DFT results

When As₇Ga₃In₄ (R3m) (R3m order with 14% unlike pairs) is calculated with DFT (PBE), the energy relative to the R3m ordering with 29% unlike pairs is -0.398 meV atom⁻¹.
When Ga4Al3P7 (R3m) (R3m order with 14% unlike pairs) is calculated with LAK (remark: doubtful: it includes the strain energy of another functional's geometry), the energy relative to the R3m ordering with 29% unlike pairs is -0.420 meV atom⁻¹.
When Mg₃O₇Zn₄ (R3m) (R3m order with 43% unlike pairs) is calculated with SCAN (remark: doubtful: it includes the strain energy of another functional's geometry), the energy relative to the R3m ordering with 29% unlike pairs is -3.050 meV atom⁻¹.
When Ge7S3Se4 (R3m) (R3m order with 43% unlike pairs) is calculated with r2SCAN meta-GGA (remark: doubtful: it includes the strain energy of another functional's geometry), the energy relative to the R3m ordering with 29% unlike pairs is -0.195 meV atom⁻¹.